At the rVV10 level, tin selenide (P3m1) (in the unit cell of GeSe) (remark: doubtful: it relaxed to a cell whose proportions differ from the given one's by over 8%; without LO-TO splitting) shows a highest-frequency Γ mode without LO–TO splitting of 172 1/cm.
At the DFT-PBEsol level, MgGa (P-6m2) (remark: without LO-TO splitting) shows a highest-frequency Γ mode without LO–TO splitting of 264 1/cm.